First-principles data

PBEsol on r²SCAN geometries gives the γ-line for a rigid shift of 1/6[11-2] on the (111) plane of Al (Fm-3m) (under 3% tensile strain along the plane's normal, counting the work against that constant stress) (remark: not checked against measurements) an unstable SFE with out-of-plane relaxation only of 131 mJ/m² and a GSFE at full slip (normal relaxation only) of 103 mJ/m². rev-vdW-DF2 gives NbBr2* → NbBr* + Br* on the Si-terminated NbSi2(10-12) surface a dTS(Nb-Br), breaking bond of 3.42 angstrom, an abs(ν_imag) at the TS, rigid slab of 22 cm⁻¹, a Bader charge on the adsorbate in the transition state (net) of -0.03 e and a ΔZPE‡ (forward) of -0.01 eV.